| compound | functional | result |
|---|---|---|
| Heusler Co2TaGa | r2SCAN+DMFT at 600 K with a fixed double counting | DMFT magnetic-ion character of the band-edge states (lesser of the two edge values, 0 if there is no gap or a broad band defines it) 0.00 % |
| (11-20) Chevrel phase CeMo6S8 surface | r2SCAN+rVV10 | work function Φ 5.23 eV |